r²SCAN predicts that cubic HfFeIrAl in F-43m, No. 216 (calculated at 600 K) has a median free path ℓ of the phonons that carry heat of 53 nm, a median v_g (heat carriers) of 2.8 km s⁻¹ and a median relaxation time of heat-carrying phonons of 17 ps.